{"compound": "Hg3As2Br2", "space_group": "P-1", "method": "QSGW", "theoretical band gap [eV]": 1.7}
{"compound": "Al4GeO8", "space_group": "C2/m", "system": "+2% uniaxial strain along [100], other dimensions held", "method": "optB88-vdW", "theoretical band gap [eV]": 4.0}
{"compound": "Cd4ZnSe2Te3", "space_group": "R3m", "method": "DFT (LDA)", "theoretical band gap [eV]": 0.0}
{"compound": "NiAu", "space_group": "P4/nmm", "system": "at 4 GPa", "method": "r²SCAN+rVV10", "theoretical band gap [eV]": 0.0}
{"compound": "Rb2SeI4", "space_group": "I4/mmm", "method": "hybrid DFT (HSE06)", "theoretical band gap [eV]": 2.5}
{"compound": "Ge2Sc2S2Te3", "space_group": "R3m", "method": "r²SCAN+rVV10", "theoretical band gap [eV]": 0.5}
{"compound": "MgHgZn2S4", "space_group": "I-42m", "system": "on the lattice of MgHgZn2Se4", "method": "hybrid DFT (HSE06)", "theoretical band gap [eV]": 2.1}
{"compound": "La2IrGaSb", "space_group": "P4/mmm", "system": "on the lattice of La2CoGaSb", "method": "HISS", "theoretical band gap [eV]": 0.0}